{"compound": "InGaZnO4 (IGZO)", "space_group": "P2/m", "system": "aluminum–vacancy complex (Al_Ga–Va_Ga), Ga and Zn ordered in rows, charge -3, atom: Ga with 5 O at 1.87 to 2.02 Å, 3.0 Å from the defect", "method": "PBEsol ΔSCF on r²SCAN geometries", "remark": "such values missed their lab check, which had only other elements", "core-level Ga 2p binding-energy shift (relative to the perfect crystal) [eV]": -1.31}